Calculated properties

baddeleyite-type HfO$_2$, ($\mathrm{W_{Hf}}$–$\mathrm{V_{O}}$) defect complex, on O bonded to 4 Hf at 2.20 Å on average, magnetization 1 μB per cell at charge +1 and 2 μB per cell at charge 0
functional: DD-r2SCAN + one-dimensional multiphonon theory with HSE06 coupling
remark: other routes probably dominate; such values missed their lab check badly, and real capture can be far faster
direct non-radiative multiphonon capture cross-section for electrons at 300 K, defect initially in charge state +1: 2.3e-21 cm²

α-Al$_2$O$_3$ in R$\bar{3}$c, No. 167, $\mathrm{C_{Al}}$ center, overall spin moment 1 μB when the defect charge is +2, 0 μB when it is +1
functional: r2SCAN + one-dimensional multiphonon theory with HSE06 coupling
remark: from an extrapolated curve; such values missed their lab check badly, and real capture can be far faster
hole capture cross-section σ$_p$ at 300 K via direct multiphonon emission, defect charge q = +1 before capture: 3.6e-21 cm²

monoclinic ZrO$_2$ in P2$_1$/c, No. 14, $\mathrm{N_{O}}$ center, 3-fold Zr-coordinated O site, mean distance 2.09 Å, total magnetic moment 0 μB for q = +3 and 1 μB for q = +2, metastable configuration for q = +2
functional: HISS + one-dimensional multiphonon theory with HSE06 coupling
remark: one charge is never the lowest (negative U); the spin is unsure; a lower electronic state was found; the carrier changes its orbital on the way; one vibration describes it poorly; from an extrapolated curve; near or past the s-wave limit, so it only shows fast capture; such values missed their lab check badly, and real capture can be far faster
direct non-radiative multiphonon capture cross-section for electrons at 300 K, defect initially in charge state +3: 1.4e-13 cm²

4H-SiC, $\mathrm{Ru_{i}}$ center, overall spin moment 1 μB when the defect charge is +1, 0 μB when it is 0, metastable arrangement when it is +1
functional: DD-r2SCAN + one-dimensional multiphonon theory with HSE06 coupling
remark: one charge is never the lowest (negative U); other routes probably dominate; such values missed their lab check badly, and real capture can be far faster
direct non-radiative multiphonon capture cross-section for electrons at 300 K, defect initially in charge state +1: 2.3e-20 cm²

rutile (TiO$_2$), $\mathrm{Y_{Ti}}$ center, overall spin moment 1 μB when the defect charge is 0, 0 μB when it is -1
functional: HISS + one-dimensional multiphonon theory with HSE06 coupling
remark: depends on the cell's size; the host also self-traps holes; from an extrapolated curve; other routes probably dominate; such values missed their lab check badly, and real capture can be far faster
hole capture cross-section σ$_p$ at 300 K via direct multiphonon emission, defect charge q = -1 before capture: 8.1e-15 cm²

InGaZnO$_4$ in P2/m, No. 10, ($\mathrm{Al_{Ga}}$–$\mathrm{O_{i}}$) defect complex, cation-ordered cell, M = 1 μB at charge +1, M = 0 μB at charge 0
functional: r2SCAN + one-dimensional multiphonon theory with HSE06 coupling
remark: one charge would lose its carrier to a band; from an extrapolated curve; such values missed their lab check badly, and real capture can be far faster
hole capture cross-section σ$_p$ at 300 K via direct multiphonon emission, defect charge q = 0 before capture: 7.6e-21 cm²